First-principles data

Task: estimate the r²SCAN result for amorphous Al72Si20La8 oxide (remark: a learned potential made the glass).
Answer: formation energy -3.143 eV/atom